First-principles data

DFT-HSE06 gives the (B_C–Al_C) defect complex in diamond (carbon) (charge -1, spin 1/2, about C3v symmetry, nucleus: C with 4 C at 1.53 to 1.55 Å, 2.57 Å from the atom with the most spin, mean of 6 alike) an A(¹³C) principal value (smallest in magnitude) of 2.44 MHz, a ¹³C hyperfine principal value A_2 (intermediate in magnitude) of 3.05 MHz, an A(¹³C) principal value (largest in magnitude) of 5.78 MHz and a core-polarization contribution to the ¹³C isotropic hyperfine coupling constant of -0.70 MHz. DFT-HSE06 predicts that the (O_i–Sc_Si) defect complex in 4H-silicon carbide (4H polytype, charge +1, spin 1, on the quasi-cubic site of Si, about C1 symmetry, nucleus: C with 1 O at 1.37 Å, 2 Si at 1.83 Å and 1 Sc at 2.48 Å, with the most spin) (remark: the ground state is unsure) has an A(¹³C) principal value (smallest in magnitude) of 6.78 MHz, a ¹³C hyperfine principal value A_2 (intermediate in magnitude) of 8.71 MHz, an A(¹³C) principal value (largest in magnitude) of 98.8 MHz and a core-polarization contribution to the ¹³C isotropic hyperfine coupling constant of -34.8 MHz.